DFT results

[HISS] CaAu7 (Fm-3m), V_Ca^0, 32-atom simulation cell: density of states within about 0.4 eV of the Fermi level = 0.286 states/eV per atom